Computed values

Compound	Space group	Case	Method	Remark	Result	experimental value
Co2CuAl3(1 1 0)	No. 123	6.0 Å film	PBEsol	-	DOS within ~0.2 eV of EF 0.613 states/eV per atom; spin polarisation near the Fermi level -16.31 %	-
LuVO4	P2/c	(001) surface, 5.1 Å film	PBEsol	-	EA 4.56 eV	-
ScNi3Ga2	No. 194	-	MACE-MPA-0 (machine-learned potential)	-	formation enthalpy -0.55 eV per atom	-
ScCo4Al8	No. 139	neutral Al vacancy (next to 5 Al, 4 Co and 1 Sc), 26-atom cell	r2SCAN	-	DOS within ~0.4 eV of EF 0.676 states/eV per atom	-
ZrTi2Se6	-	neutral Ti vacancy in a sheet, 27-atom cell, from the pure elements	vdW-DF2	doubtful: it includes the strain energy of another functional's geometry	E_form 4.58 eV	-
Ba3Si2As4	No. 15	substitutional Pb on the As site (next to 2 Si), 1 in 16	PET-OMat-S (machine-learned potential)	-	energy of substitution 1.87 eV	-
Hf5Bi4(0 0 1)	No. 87	3.8 Å film	r2SCAN	-	computed bandgap energy 0.00 eV	-
BaAu2BiSb	P4/nmm	(100) surface, 7.4 Å film	HSE06	-	computed bandgap energy 0.00 eV	-
WMoS2Te2	-	neutral S-on-Te antisite (next to 2 Mo and 1 W) in a sheet, 36-atom cell	HSE06	doubtful	EA 3.17 eV	-
Ba8Sn3GeP8	No. 1	-	PET-MAD-S 1.6 (machine-learned potential)	-	volume per atom 31.5 Å^3/atom	-
LaTi2Ir2	I4/mmm	neutral La vacancy, 25-atom cell, from the pure elements	BEEF-vdW	doubtful: it includes the strain energy of another functional's geometry	E_form 3.79 eV	-
Rb2LiIrH6(11-20)	No. 164	11.8 Å film	HSEsol+SOC	doubtful: it includes the strain energy of another functional's geometry	surface energy 0.32 J/m^2	-
manganese dioxide	No. 227	neutral F interstitial, 24-atom cell, O-rich	HSE06	not the ground state; doubtful: it includes the strain energy of another functional's geometry	E_form 2.29 eV	-
TaNbInC	No. 187	neutral C vacancy, 32-atom cell	r2SCAN	-	average nearest-neighbor outward relaxation at the defect site -0.047 Å; maximum change in position of a host atom 0.062 Å	-
TiVO4	No. 109	-	WC	-	total magnetic moment per atom 0.17 Bohr magnetons per atom	-
CsCo2S2	No. 139	-	LDA	-	DOS within ~0.2 eV of EF 0.851 states/eV per atom; spin polarisation near the Fermi level 32.22 %; largest atomic spin magnetic moment 0.665 μ_B	-
L10 VRh	-	-	PBEsol	-	DOS within ~0.4 eV of EF 1.103 states/eV per atom	-
SnHgS2(1 1 0)	No. 2	9.2 Å film	r2SCAN+SOC	doubtful: it includes the strain energy of another functional's geometry	surface energy 0.20 J/m^2	-
Ti4C2GeSn	No. 187	substitutional In on the Sn site, 1 in 4	MACE-MPA-0 (machine-learned potential)	-	energy of substitution 0.19 eV	-
orthorhombic MgSiN2	Pna21	Lu substituting for Mg, 1 in 8	DD-RSH-CAM	-	computed maximum gap around the Fermi energy 4.785 eV; computed E_gap (HOMO-LUMO) 1.022 eV; total magnetization of the cell 1 μ_B; largest atomic spin magnetic moment 0.154 μ_B	undoped MgSiN2 (Pna21): band gap 5.6 eV (X-ray emission and absorption)
FeWO4Cl	P4/nmm	neutral Cl interstitial, 28-atom cell, from the pure elements	r2SCAN+rVV10	not the ground state	E_form 1.97 eV	-
CaLa2Zn	P4mm	(110) surface, 10.3 Å film	HSE06	-	DOS within ~0.2 eV of EF 0.831 states/eV per atom	-
wurtzite CdO	P63mc	(11-20) surface, 14.5 Å film	r2SCAN	-	ionisation energy 5.95 eV	-
Pd2Ni	-	(001)-oriented film, about 12 Å thick ({110} on the underlying cubic axes)	HSE06	-	computed bandgap energy 0.00 eV	-